1. CoI2 [I-42d]: r2SCAN+U+rVV10 largest altermagnetic splitting 0.19 eV, lead of the best altermagnetic order over the best other 7.2 meV per magnetic atom
2. LiBeF3 [C2/c]: r2SCAN0 calculated least direct gap 12.05 eV, density 2.60 g/cm³, energy above competing phases 1 meV/atom
3. Mn2CoIn [Imm2]: r2SCAN energy of formation -0.05 eV per atom
4. NaAgSnSe2 [Pmn2_1]: HSEsol calculated least direct gap 0.67 eV, density 5.79 g/cm³, energy above competing phases 28 meV/atom
5. Cs3Sn3SiCl13 [P-3]: HSEsol calculated least direct gap 4.85 eV, density 2.32 g/cm³, energy above competing phases 51 meV/atom
6. Ag3Au3Sb2S6 [P1]: r2SCAN+rVV10 energy above competing phases 17 meV/atom
7. Ca5Ru9Si4 [R-3m], nonmagnetic calculation: r2SCAN volume 16.9 Å³ per atom
8. Ti2MoB4 [Pmmn]: r2SCAN energy of formation -0.89 eV per atom
9. BaPtAs [P213]: r2SCAN+rVV10 energy of formation -1.15 eV per atom
10. Ta14Re2PdSe2 [I4/mmm], nonmagnetic calculation: r2SCAN+rVV10 density 15.73 g/cm³, cohesive energy 7.81 eV/atom, states at Fermi level 0.485 per eV per atom
11. NaZnP [P63/mmc]: r2SCAN electronic permittivity by r2SCAN 7.89
12. CaPdSn [Pnma]: r2SCAN net moment 0.00 μB per atom
13. Fe2MoO6 [P4_2/mnm]: r2SCAN+U bulk modulus 206 GPa
14. BiTeBr [P21/m]: r2SCAN+D4 density 6.40 g/cm³, energy above competing phases 22 meV/atom [experimental value: BiTeBr (P3m1): density 6.65 g/cm³ (experimental density)]
15. CoMn2WO6 [R3]: r2SCAN+U largest atomic moment 4.17 μB, magnetisation 0.00 T, lead of parallel spins over the best other order -27.5 meV per magnetic atom
16. FeBeB [Cmcm]: r2SCAN energy of formation -0.21 eV per atom
17. Na2OsVO6 [C2/m]: r2SCAN+U net moment 0.00 μB per atom
18. lithium hexafluorotantalate [P4_2/m]: r2SCAN volume 15.9 Å³ per atom
19. Rb3VCl5 [Cmcm]: r2SCAN+rVV10 net moment 0.00 μB per atom
20. perovskite caesium calcium fluoride: evGW0 from PBE least direct gap by evGW0 11.75 eV
21. Na2SiN2 [Ibam]: HSE06 calculated band gap 3.55 eV
22. Co5Ga3 [P4/mmm], double counting: fixed, kelvin: 600: PBEsol+DMFT at 600 K with a fixed double counting, paramagnetic paramagnet's gap by DMFT 0.0 eV, mass enhancement by DMFT 2.5, electronic heat capacity coefficient γ by DMFT, per formula unit 117.9 mJ/(mol K²), paramagnet's largest lasting local moment along one axis by DMFT 0.8 μB, largest instantaneous local moment along one axis by DMFT 1.56 μB
23. BeV2O6 [P-1]: r2SCAN+U calculated least direct gap 3.19 eV
24. SrWMoO7 [Aem2]: r2SCAN volume 17.4 Å³ per atom
25. LiHo(CN2)2 [C2/c]: r2SCAN+rVV10 density 4.36 g/cm³
26. LiMnCl3 [P-1]: r2SCAN calculated band gap 3.30 eV
27. Pa2ZrO5S2 [P3m1]: a fit to the RPA's screening (on r2SCAN's bands) inverse range of the screening 1.35 Å⁻¹
28. KCuMnS2 [Cccm]: r2SCAN density 3.62 g/cm³, energy above competing phases 7 meV/atom, cohesive energy 3.81 eV/atom
29. Ba2CO4 [Pnma]: r2SCAN volume 14.1 Å³ per atom
30. K2TiTeO6 [P4mm]: HSE06 calculated least direct gap 3.29 eV, density 4.79 g/cm³, energy above competing phases 72 meV/atom
31. BaZnSbF [P4/nmm]: r2SCAN+rVV10 bulk modulus 49 GPa
32. LiMoB4 [P6/mmm]: r2SCAN energy above competing phases 27 meV/atom